Calculations on As on Si's site next to interstitial C in 4H-SiC (P63mc) (4H polytype, charge 0, spin 1/2, on the hexagonal site of Si, about Cs symmetry) with r²SCAN on HSE06 geometries yield a net spin on all the As atoms of 0.01 electrons, a net spin on all the C atoms of 0.84 electrons and a net spin on all the Si atoms of 0.15 electrons.